DFT results

With DFT (LDA), we obtain for ordered InP0.8As0.2 [Imm2] (remark: doubtful: the gap is so narrow that the bands may be inverted) a hole mass (harmonic mean over directions) of 0.069 m_e.

Calculations on Zr6MoSn intermetallic [Pm-3] with hybrid DFT (HSE06) (remark: without LO-TO splitting) yield a highest zone-center phonon of 199 cm⁻¹.

Calculations on KLuTe2 (potassium lutetium telluride) [R-3m] with r2SCAN-L yield a computed band gap of 1.66 eV.

Calculations on Ti2VAlN2 (titanium vanadium aluminum nitride) [Imm2] with HISS yield a computed band gap of 0.00 eV.